formula & system & method & remark & result \\
\hline
amorphous SiO2 surface bearing 4.1 OH groups per nm² & reaction [C2H2N3]* + Mo(CO)6 → [C2H2N3]Mo(CO)5* + CO at a full inhibitor layer of 1,2,4-triazole (bound by triazole + OH* → C2H2N3* + H2O; 3.4 per nm²), less one molecule per cell,, 1.45 nm² of surface per supercell & rev-vdW-DF2//r2SCAN+rVV10 & not checked against measurements; from a constrained structure, not a true saddle; one patch of a glass that a learned potential made; the slab has a lower form & apparent activation energy relative to the separated reactants 0.77 eV; activation barrier relative to the adsorbed state 1.33 eV \\
Mo atom inserted into amorphous Nb2O5 & charge state +6, ground-state site in each structural model, averaged over models & r²SCAN & this method missed its lab check; a learned potential made the glass & nearest-neighbour distance from Mo 1.69 Å \\
free-standing (112) slab of tetragonal (P42/nmc) Hf0.5Zr0.5O2 with 8 cation layers & 1 H2O adsorbed on each side of the slab per 37 Å² cell, Hf and Zr on alternating planes, indexed to a 3.6 × 3.6 × 5.2 Å bulk cell & r2SCAN+rVV10 & not checked against measurements; it may have no barrier to the lower form; sensitive to the arrangement of H; only metastable & magnitude of the vacuum-level step across the film 0.22 eV \\
rutile TiO2 with 2 Y_Ti and 1 V_O per 8-f.u. cell & lowest arrangement found, (110) film clamped to the lattice of SnO2, space group Imm2, the ideal rutile cell's axes a ≤ b & LDA & not checked against measurements; for one orientation of the dopants; undoped rutile TiO2 comes out much too soft; includes local shifts around the defects & mean polar displacement Δ_Ti along a 0.073 Å; average polar displacement of Ti along b 0.073 Å; polar displacement parallel to c averaged over titanium sites 0.000 Å; ionic contribution to the polarization based on formal charges 10.2 μC cm⁻² \\
gas-phase dissociative attachment (e + GeCl2(OH) → OH⁻ + GeCl2) & - & r2SCAN-D4//ωB97X-D3(BJ) & not checked against measurements & thermochemical threshold at 0 K 0.69 eV \\
amorphous Al2O3 surface bearing 7.2 OH groups per nm² & reaction MoCl5 → MoCl4* + Cl* at a full inhibitor layer of trichloro(propyl)silane (bound by Si(nPr)Cl3 + H* → SiC3H7Cl2* + HCl; 2.7 per nm²), 1.11 nm² periodic slab, gas held at 10 Pa & transition-state theory on r2SCAN+rVV10 & not checked against measurements; from a constrained structure, not a true saddle; in the adsorbed product the ligand only bridges to the surface; one patch of a glass that a learned potential made; the product can fall back, so it assumes a further step that takes 1 s; the slab has a lower form; with estimated vibrations & log10 of the net rate per site in s⁻¹ at 250 °C, ignoring competing reactions -19.3; log10 of the net rate per site in s⁻¹ at 400 °C, ignoring competing reactions -18.1; log10 of the net rate per site in s⁻¹ at 550 °C, ignoring competing reactions -17.3 \\
β-Si3N4 & As_N, N sublattice (6h), net defect charge +2, As off-site after relaxation, effectively an interstitial with an adjacent vacancy & r²SCAN & - & off-center displacement of As 1.23 Å \\
Si-Ge bond oxidation in an aqueous medium with H2O2 as the oxidizing agent (SiGe represented by a SiH3-GeH3 cluster) & 3 more waters included explicitly, 1 mol dm⁻³ etchant, oxidation proceeds stepwise & PBE0-D3(BJ)/SMD//B3LYP-D4 & this method missed its lab check; in ωB97M-V/SMD it lies below a neighboring minimum, so is no barrier from that side & Gibbs free energy of the first transition state (Si-O bond formation and 2 H transfers) relative to the separated reactants at 25 °C 93.0 kJ/mol \\